Simulation summary

crystal & space group & case & functional & result \\
\hline
ordered W0.5Mo0.5Ge0.25Si1.75 & No. 99 & neutral Ge-on-Mo antisite defect (next to 10 Si), 48-atom supercell & r²SCAN+SOC & D(E) averaged from about 0.4 eV below to about 0.4 eV above EF 0.191 states/eV per atom \\
HgCs2Br & No. 63 & (001) surface plane, film thickness 10.3 Å & GGA-PBEsol & surface energy σ 0.18 J/m² \\
RbAlSbH & R3m & (11-20) surface, 17.5 Å film & TASK & VBM depth below vacuum 3.68 eV \\
HfIr5Al4 & P4/mmm & Ag substituting for Ir (13-fold site), 1 in 20 & r²SCAN+D3(BJ)-ATM & D(E) averaged from about 0.4 eV below to about 0.4 eV above EF 0.205 states/eV per atom \\
Cu2GeTe3 & No. 9 & neutral vacancy on the Te sublattice (site 3 of 3), 36-atom supercell & r2SCAN meta-GGA & average outward displacement of the defect's nearest neighbors 0.299 Å; maximum displacement of a host atom from its unrelaxed position 0.560 Å \\
IrTi2WO8 & No. 35 & neutral vacancy on the O sublattice (site 3 of 4), 24-atom supercell & HSE06 hybrid DFT & D(E) averaged from about 0.4 eV below to about 0.4 eV above EF 0.012 states/eV per atom \\
RuLaMg & No. 189 & (10-10) surface plane, film thickness 6.3 Å & MGGAC & WF 2.69 eV \\
Ni6Pd2N & - & (111) thin film, ≈8-Å-thick layer with the outermost Ni substituted by Co, indices in the ordered crystal's lattice basis & r2SCAN meta-GGA & WF 4.93 eV \\